Simulation summary

formula  space group  system  theory  average volume per atom [Å³ per atom]
C2ClNO  P-1  -  PBEsol+D3(BJ)  15.2
Sr2CuO2ClBr  I4mm  -  MACE-MPA-0 (machine-learned potential)  19.9
ScInTe3  Cmc2_1  -4.5% uniaxial strain along [100]  HSE06+D3  32.6
Nb2TiZr2N5  R3m  -  PBEsol  10.7
Au2GaSn2  Cmc2_1  -1.2% uniaxial strain along [010]  PBEsol  23.6
SrMoPO2  P4/mmm  -  r2SCAN  15.7
NaSnBr3  P1  Cm order with 14% unlike pairs  rev-vdW-DF2  30.4
Mg5ZnSe3Te3  P3m1  +1.5% biaxial strain in the (11-20) plane  r2SCAN  29.5
Sn2ZrS4Te2  P-3m1  -1.5% uniaxial strain along [11-20]  rev-vdW-DF2  25.5
B2 NiHf  Pm-3m  -  r2SCAN  15.7
Ni3In2Se2 shandite  -  -  r2SCAN  17.2
ScIrFeB2  I-4m2  -  HSE06  11.5